Σ5 (110)/(7-10)[001] asymmetric tilt grain boundary in rock-salt TiN by r2SCAN (remark: not checked against measurements) -> work of separation of the perfect crystal along the grain boundary planes 4.69 J m-2
the Σ3 (55-1)/(117)[1-10] asymmetric tilt grain boundary in diamond-cubic C by HSE06 (remark: not checked against measurements; the boundary was relaxed in a higher electronic state) -> grain boundary energy per unit area 3.174 J m-2